RPBE//rev-vdW-DF2 gives SiBr2 adsorbed on Si-terminated tetragonal MoSi2(112) (remark: the same calculation in rev-vdW-DF2 missed its lab check on binding energies) a harmonic ΔG_ads at 200 °C, 10 Pa of -0.06 eV, a harmonic ΔG_ads at 300 °C, 10 Pa of 0.21 eV and a harmonic ΔG_ads at 400 °C, 10 Pa of 0.47 eV.

ωB97M-V/SMD//B3LYP-D4 predicts that the transition state in the aqueous oxidation of the Si-Si bond of SiH(GeH3)2-SiH3 (a cluster model of SiGe) by H2O2 (3 further explicit waters, etchant at 1 mol/L, one-step oxidation; at this point: 2 Si-O bonds form, Si-Si breaks, O-O breaks and 4 H transfers) has a bond order (Wiberg) of the Si–Si linkage to the departing fragment of 0.74, an IAO charge on the central Si atom of 0.08 e, a leaving Si atom charge (IAO) of 0.64 e and a WBI(Si–O, forming) of 0.15.

LAK on r²SCAN+rVV10 geometries predicts that 2H-WS2 (P63/mmc) with a substitutional Ta_W density of 3.7×10²⁰ cm⁻³ (2% of the W sublattice) (bulk layered crystal, periodic array of neutral dopants, at the undoped r2SCAN+rVV10 lattice, no spin-orbit coupling) (remark: the same calculation in HSE06 missed its lab check) has a hole optical effective mass of 0.705 m_0 and a plasma energy E_p without background dielectric screening of 0.848 eV.

RPBE at r²SCAN's lattice predicts that Te on Si's site next to interstitial N in diamond cubic Si (Fd-3m) (charge +1, Cs symmetry) has an average N–Si bond length (3 bonds of the defect N, 64-site supercell, single k-point) of 1.745 Å.

r²SCAN+rVV10//rev-vdW-DF2 predicts that CH3CH(ads) → CH2CH(ads) + H(ads) on Si-terminated NbSi2(10-12) (remark: not checked against measurements) has an energy change of the surface reaction, each species adsorbed on its own of -0.18 eV.

LDA predicts that ZrO2 (polar orthorhombic Pca2₁) doped with Bi on 12.5% of the cation sublattice and charge-balanced by vacancies on 3.12% of O sites (stress-free, one quasi-random Zr28Bi4O62 cell, single domain, axis 1 the long one and 3 along the polarization as counted from fluorite) (remark: not checked against measurements) has an e33 of -1.76 C m⁻², an e31 of -1.16 C m⁻², an e32 of -1.78 C m⁻², an e15 of -0.25 C m⁻² and an e24 of 0.77 C m⁻².

transition-state theory on rev-vdW-DF2//r²SCAN+rVV10 predicts that the reaction SiCl3* → SiCl2* + Cl* (decomposition of an adsorbed fragment; the group's Cl moves to a surface Si atom that is two bonds from its site, and its Si atom bonds to a surface Ge atom that is two bonds from its site) at the two atoms of one dimer (Si-SiCl3 and Si-Cl) on otherwise adsorbate-free Si0.5Ge0.5(001) 2×1 surface, epitaxially strained to Si (−2.0%) (2.36 nm² cell) (remark: r2SCAN+rVV10 missed its lab check on barriers; a state with two lone dangling bonds may have a lower, spin-polarized form; one random arrangement of the alloy; the reference surface relaxed to a lower form) has a log10(k/s⁻¹) at 400 °C of 8.3, a log10(k/s⁻¹) at 600 °C of 9.4, a log10(k/s⁻¹) at 800 °C of 10.1 and a log10(k/s⁻¹) at 1000 °C of 10.6.

HSE06 predicts that an As vacancy near where Al2O3 meets the cation-terminated (001) face of In0.5Ga0.5As (1.9 Å into the In0.5Ga0.5As from interface 2, the lower cation-terminated (001) face of In0.5Ga0.5As against Al2O3, at a site bonded to 2 Ga + 2 In) (remark: one site in one model; this method missed its lab check) has an isotropic hyperfine coupling constant A_iso of the 69Ga nucleus with the most spin density, charge state -2 of 521.9 MHz.

ωB97M-V//ωB97X-D3(BJ) gives the polar dissociation of an isolated SnF4(CO) molecule to SnF3(CO)⁺ and F⁻ by electron impact (remark: not checked against measurements) a 0 K thermochemical threshold energy of 10.16 eV.

RPBE gives NiAl (nickel monoaluminide) (Pm-3m, cubic) (under a constant hydrostatic tension of 2 GPa, in tension along [111], other stresses relaxed, stress and strain counted from the hydrostatic state) (remark: not checked against measurements; in r2SCAN an instability sets in before the peak) an ideal tensile strength σ_ideal at the first Cauchy stress maximum of 18.7 GPa and an ε_eng at peak tensile stress of 25 %.

ωB97X-D3(BJ) predicts that gaseous HtBu-amd (name: N,N'-di-tert-butylacetamidine) has a ZPVE of 8.491 eV.

r2SCAN gives GaAs (F-43m) with O on 3.7% of the As sites (8.1×10²⁰ cm⁻³) (periodic array of neutral dopants, at the undoped r2SCAN lattice, no spin-orbit coupling) (remark: not checked against measurements; its carriers are neither clearly free nor bound; the conduction band edge is ill-defined) a ΔE of the lowest split CBM level (doped minus undoped) of -1.321 eV, a spectral weight of the lowest level formed by splitting of the conduction band edge E_c of 29 %, a shift of the second-lowest split CBM level upon doping of 0.246 eV and a spectral weight of the second-lowest sublevel of the split CBM of 64 %.